formula & system & method & remark & result \\
\hline
(Lu, Ta) co-doped monoclinic ZrO$_{2}$ (P21/c) with 12.5% Lu and 12.5% Ta on the cation sites & fully relaxed, single Zr$_{24}$Lu$_{4}$Ta$_{4}$O$_{64}$ SQS & r2SCAN & not checked against measurements & calculated band gap (counting any defect levels) 3.82 eV \\
clean Si(111)-2×2 with adatoms & band of the Si-H stretch of SiH bonded to four Si (one mode per cell) at the reacting site after the step SiH3CH3(g) → SiH2CH3* + H* (at an adatom and the nearest rest atom (bare Si and bare Si)), slab model with a cell area of 1.5 nm² & r2SCAN+rVV10 & the product may have lower forms & mean length of the stretching bonds 1.499 Å; Cartesian force constant between the bond's two atoms (along the bond) 15.7 eV/Å² \\